r²SCAN gives Y2Cu3Zn2 (C2/m) an electron occupation of the 4d subshell per yttrium atom of 2.5, a centre of gravity of the occupied Y 4d states with respect to the Fermi energy of -1.98 eV, an electron occupation of the 3d subshell per copper atom of 9.7, a centre of gravity of the occupied Cu 3d states with respect to the Fermi energy of -3.07 eV, an electron occupation of the 3d subshell per zinc atom of 9.9 and a centre of gravity of the occupied Zn 3d states with respect to the Fermi energy of -7.37 eV.

r2SCAN+rVV10 predicts that LaAuSnTe3 (Cmcm, No. 63) has a calculated minimum direct energy gap of 1.01 eV and a calculated band gap in the presence of spin-orbit coupling of 0.28 eV.

r²SCAN gives RuRhP (F-43m) a reflectance at 450 nm of 49 %, a reflectance at 550 nm of 48 %, a reflectance at 633 nm of 52 % and a reflectance at 650 nm of 53 %.

r2SCAN+U gives blödite-type Na2Co(SO4)2·4H2O an elastic stiffness constant C46 of -3.2 GPa.

r2SCAN+rVV10 gives Fr2KInAs2 (Ibam) an EFG Vzz (In) of 0.59 ×10²¹ V/m², a quadrupole asymmetry parameter for indium of 0.09, an In quadrupolar coupling constant CQ (absolute value) of 11.0 MHz, a highest nuclear quadrupole resonance frequency of indium of 1.83 MHz, an EFG Vzz (As) of -16.0 ×10²¹ V/m² and a quadrupole asymmetry parameter for arsenic of 0.07.

r²SCAN gives La2Ni4PtAs3 (P-4m2, No. 115) an average net Bader charge per La atom of 1.59 e, an average net Bader charge per Ni atom of -0.09 e, an average net Bader charge per Pt atom of -0.85 e and an average net Bader charge per As atom of -0.66 e.

r²SCAN predicts that NbGe2 (I4/mmm) has a Re εr at 633 nm wavelength of 7.9 and an imaginary relative permittivity (2nk) at 633 nm of 24.

r²SCAN gives Mo2Rh5Ir (Amm2, No. 38) an imaginary part of the interband dielectric function at 0.5 eV of 73, an imaginary part of the interband dielectric function at 0.75 eV of 62, an imaginary part of the interband dielectric function at 1 eV of 47, an imaginary part of the interband dielectric function at 1.25 eV of 45, an imaginary part of the interband dielectric function at 1.5 eV of 52 and an imaginary part of the interband dielectric function at 2 eV of 55.